{"compound": "NbAu2Co", "space_group": "P4/mmm", "method": "vdW-DF-cx", "net magnetic moment μ [Bohr magnetons per atom]": 0.26}
{"compound": "SrCuO2", "space_group": "Cmcm", "system": "+2% [010] uniaxial strain, lateral dimensions fixed", "method": "HSE06", "net magnetic moment μ [Bohr magnetons per atom]": 0.25}
{"compound": "NpCl3", "space_group": "P63/m", "method": "PBEsol+U", "net magnetic moment μ [Bohr magnetons per atom]": 1.00}
{"compound": "PtNi", "space_group": "R-3m", "system": "antiferromagnetic order between adjacent (10-11) planes", "method": "PBEsol", "net magnetic moment μ [Bohr magnetons per atom]": 0.00, "measured": "PtNi (disordered, Fm-3m): saturation moment per atom = 0.25 μB (disordered, vibrating sample magnetometer)"}
{"compound": "Co2Ru4Ni6Cu3", "space_group": "C2/m", "method": "HSE12", "net magnetic moment μ [Bohr magnetons per atom]": 0.92}
{"compound": "Ni3Fe", "space_group": "Pmmn", "system": "under biaxial strain of -3% in the (001) plane, other dimensions fixed", "method": "r2SCAN", "net magnetic moment μ [Bohr magnetons per atom]": 1.23, "measured": "unstrained Ni3Fe (Cu3Au type, Pm-3m): saturation moment per atom = 1.2 μB (0 K, ordered state)"}
{"compound": "FePd2Ni", "space_group": "P2/m", "system": "at 12 GPa", "method": "LDA", "net magnetic moment μ [Bohr magnetons per atom]": 1.05}
{"compound": "Fe2Pt7", "space_group": "P-31m", "system": "uniaxial [0001] strain of +1.5%", "method": "BEEF-vdW", "net magnetic moment μ [Bohr magnetons per atom]": 0.96}
{"compound": "CuV2O6 (copper metavanadate)", "space_group": "P-1", "system": "(001) biaxial strain, ε = -1.6%", "method": "PBEsol+SOC", "net magnetic moment μ [Bohr magnetons per atom]": 0.11}
{"compound": "EuMgAl3", "space_group": "I-4m2", "method": "HSE06", "net magnetic moment μ [Bohr magnetons per atom]": 1.42}
{"compound": "PdFe8Pt", "space_group": "Cmmm", "method": "PBEsol", "net magnetic moment μ [Bohr magnetons per atom]": 2.02}
{"compound": "Co5Al7", "space_group": "Amm2", "system": "strained +4.5% in shear between [100] and [010]", "method": "HISS", "remark": "doubtful: the cells may be in different spin or electronic states, so their differences needn't come from the stated change", "net magnetic moment μ [Bohr magnetons per atom]": 0.52}